1. the reaction MoCp2Cl2* → Mo(cyclo[CCHCHCHCH])CpCl2* + H* on Mo(110) precovered with 1.7 (Cp) per nm², 1.75 nm² cell: harmonic transition-state theory on r2SCAN+rVV10//rev-vdW-DF2 (remark: the same calculation in rev-vdW-DF2 missed its lab check on clean surfaces' barriers; an adsorbed state may be short-lived; the barrier may be too low, as DFT didn't follow the whole path; may be too fast, as any rise to the separated fragments isn't counted) log10 of the rate constant of the forward reaction in s⁻¹ at 200 °C 9.3, log10 of the rate constant of the forward reaction in s⁻¹ at 300 °C 9.9, log10 of the rate constant of the forward reaction in s⁻¹ at 400 °C 10.4
2. Ge3N4 in P63/m, β-Si3N4 prototype, sheared along [0001] on (01-10), all other stresses zero: r2SCAN meta-GGA E_strain at shear strain γ = 1.4% 0.5 meV/atom, E_strain at shear strain γ = 3.5% 3.3 meV/atom, E_strain at shear strain γ = 7% 13.3 meV/atom, E_strain at shear strain γ = 10.5% 29.6 meV/atom, E_strain at shear strain γ = 14% 52.1 meV/atom, E_strain at shear strain γ = 17.5% 80.3 meV/atom
3. zircon (ZrSiO4), substitutional Y impurity at the Zr site, charge +1, spin 1, about C1 symmetry, nucleus: O with 1 Si at 1.66 Å and 2 Zr at 2.13 to 2.81 Å, 5.08 Å from the atom with the most spin: HSE06 hybrid DFT smallest-magnitude principal value of the ¹⁷O hyperfine tensor 17.0 MHz, ¹⁷O principal hyperfine coupling constant (middle by magnitude) 17.5 MHz, principal component of A(¹⁷O) with the largest absolute value -118 MHz, core contribution to the ¹⁷O Fermi contact term 38.1 MHz
4. thermal atomic layer deposition of Rh on the (100) face of rhodium from (η4-buta-1,3-diene)(η5-cyclopentadienyl)rhodium(I) and then H2O, doses: 10 Pa for 2 s then 100 Pa for 10 s, with 5 s purges: a mean-field microkinetic model on optB88-vdW//rev-vdW-DF2 (worse than guessing on published processes) (remark: this model missed its lab check; the precursor already loosens a ligand as it lands; the model has no sink for the precursor's carbon, so any that stays limits growth; no sign that the precursor is stable; saturation is unsure, as dense layers rebuild the surface) upper edge of the ALD window within the scanned range of 50 to 400 °C 400 °C